DFT results

With DFT-PBEsol, we obtain for ordered In0.5Ga0.5P0.5As0.5 [Cm, no. 8] a volume of 24.0 Å³/atom.
With PET-OMat-S (machine-learned potential), we obtain for BaCuNiAs2 (100) [I-4m2, no. 119] (8.4-Å-thick slab) a surface energy of 0.51 J m-2.
With HSEsol, we obtain for a C_Ge center in a sheet of GeSe (at an equibiaxial in-plane strain of +0.75%, 1 of every 16 replaced) a calculated widest band gap in the vicinity of the Fermi level of 1.425 eV and a calculated energy gap between occupied and unoccupied states of 1.425 eV.
Calculations on a two-dimensional crystal of AlIn4GaSe6 with DFT-PBE yield a formation energy from the elements of -0.56 eV atom⁻¹.
With DFT-PBE, we obtain for Ge2SnN4 [P21/m, no. 11] (remark: doubtful) a directionally averaged hole effective mass (harmonic mean) of 6.155 mₑ.
Calculations on AgLiS (100) [Cmcm, no. 63] (9.0-Å-thick slab) with PET-MAD-S 1.6 (machine-learned potential) yield a surface energy of 0.41 J m-2.
Calculations on Ba2AlSb (010) [Amm2, no. 38] (7.9-Å-thick slab) with DFT-PBE yield a density of states within about 0.2 eV of the Fermi energy of 1.009 states/eV per atom.
With revPBE, we obtain for Sc2O3 (0001) [R-3c, no. 167] (7.1-Å-thick slab) an ionization potential of 8.20 eV.
With DFT-PBEsol, we obtain for ordered Cd0.75Hg0.25S [P-43m, no. 215] (remark: doubtful) a volume of 25.0 Å³/atom.
With DFT-r2SCAN, we obtain for alpha-LaC2 (110) (8.4-Å-thick slab) a work function of 2.25 eV.
With DFT-PBE, we obtain for Ga2NP (11-20) [P3m1, no. 156] (7.1-Å-thick slab) a ⟨d_NN⟩ of 2.019 Å, a slab thickness between the outermost nuclei of 6.398 Å and a shortest interatomic contact of 1.871 Å.
Calculations on ordered CuBr0.25Cl0.75 [P-43m, no. 215] with DFT-PBEsol yield a formation energy from the elements of -0.39 eV atom⁻¹.